Calculated properties

At the r2SCAN level, 675 °C-annealed MoS2 with a WS2 content of 30% and tantalum doping of 10^20.7 cm⁻³ (growth conditions: 1100 °C, anion share 1, 10^−4 bar hydrogen) (remark: hydrogen from H2 or its compound with the anion, whichever gives it the lower chemical potential) shows a log10 hole carrier concentration (cm-3) of 20.70, an acceptor ionization energy of 0.102 eV and a supersaturation expressed as a chemical potential difference of 0.0485 eV.

According to PET-MAD, on a structure that it relaxed and DFT didn't, the (001) surface of ReMnRh2 in P4/mmm, #123 has an E_ads(N) (MLIP relaxation and energy) of -2.78 eV, an E_ads(O) (MLIP relaxation and energy) of -1.81 eV and a MLIP adsorption energy difference (N minus O) at MLIP-optimized geometries of -0.97 eV.

According to HSE06 hybrid DFT, TlH4F5 in I4_1/a, #88 has a calculated smallest direct band-gap energy Eg,dir of 6.68 eV.

According to PBEsol, Si: silicon with 1 As and 2 C added, and 2 Si removed, structure 901db2 has an E − E_start of -0.09 eV.